DFT results

formula	space group	functional	remark	net spin moment [Bohr magnetons per atom]
YCu₅S₄	#160	r²SCAN	-	0.0
Os₂Ir₃Pd₂	#166	r²SCAN	-	0.0
Th₂Co₁₄B	#136	r²SCAN	-	1.2
SrCa₃Se₄	#186	r2SCAN+rVV10	-	0.0
LiBeSb	#216	r²SCAN	-	0.0
SbS2	C2/m	r2SCAN+rVV10	-	0.0
Sr₂CaNiCu₂	#63	r²SCAN	-	0.0
Ga₆Te₅Se	#2	r2SCAN+rVV10	-	0.0
La₂ScZrN₄	#51	r²SCAN	-	0.0
BiFeCl₄	#50	r²SCAN	-	0.0
In12Ga11Ge2P23	Pm	r2SCANh	-	0.0
Ni₂Fe₃Te₄	#12	r²SCAN	the magnetic order is undecided	0.0
CaRhO₃	#55	r²SCAN	the magnetic order is undecided	0.2
Ga₁₂SbAs₄P₇	#8	r2SCAN+rVV10	-	0.0
LaSc₈Mg₂₃	#123	r²SCAN	-	0.0
cobalt metasilicate (CoSiO₃)	#148	r2SCAN+U	-	0.0
Al₃AsP₂	#44	r2SCAN+rVV10	-	0.0
Ca₇Sb₈O₂₇	#160	HSE06	-	0.0
VFe₃B₄	#59	r²SCAN	the magnetic order is undecided	0.7
Ca₅V₄O₁₅	#1	r²SCAN	-	0.0
Cs2Cu4ScReTe4Se4	C2	r²SCAN	-	0.0
NaZrInB	#164	r2SCAN+rVV10	-	0.0
CsLi₁₇Nb₁₈O₃₆	#6	r²SCAN	-	0.0
BeGa₂N₂	#8	r²SCAN	-	0.0
V₂Mo₂O₁₁	#166	r2SCAN+rVV10	-	0.0
NbGeAs	#129	revTPSS	-	0.0
Cu2ZnO4	Fd-3m	r²SCAN	-	0.6
Bi₂Hf₄N₃	#166	r²SCAN	-	0.0
indium zinc sulfide (ZnIn₂S₄)	#82	r2SCAN+rVV10	-	0.0
CaMgZnP2	P2/m	r²SCAN	-	0.0
Ca₄Lu₂O₇	#166	r²SCAN	-	0.0
Ac₄TeSeS₄	#10	r2SCAN+rVV10	-	0.0